Q: What does HSE06+D3(BJ) give for a •O=Al2 center near the interface of a-Al2O3 with single-layer MoS2 (1.2 Å into the a-Al2O3 from interface 1) (remark: one site in one model; a metastable level; the defect moves or rebonds away from this site; includes a wider rearrangement of the stack; its depth differs with its charge; this method missed its lab check)?
A: The E(+1/0) − E_v, 1L-MoS2 is 1.23 eV.

Q: What does HISS give for interstitial H near the interface of amorphous HfO2 on monolayer MoS2 (0.3 Å into the monolayer MoS2 from interface 1, bonded to 1 O at charge +1, bonded to 1 Hf at charge -1) (remark: one site in one model; one charge is only metastable; its depth differs with its charge; the same calculation in HSE06 missed its lab check)?
A: The E(+1/-1) − E_v, 1L-MoS2 is 2.91 eV.

Q: What does TASK give for the sulfur vacancy (V_S) close to the interface of single-layer MoS2 with h-BN (interface 2, 1.5 Å into the single-layer MoS2, bonded to 3 Mo) (remark: one site in one model; one charge is only metastable; not converged with the cell's size; a broken-symmetry spin state; the same calculation in HSE06 missed its lab check)?
A: The E(-1/-2) − E_v, 1L-MoS2 is 2.12 eV.

Task: estimate the HISS result for an O vacancy near the interface of amorphous SiO2 on monolayer MoS2 (2.7 Å from interface 1 in a-SiO2, coordinated by 2 Si) (remark: one site in one model; not converged with the cell's size; the same calculation in HSE06 missed its lab check).
Answer: E(+2/0) − E_v, 1L-MoS2 0.06 eV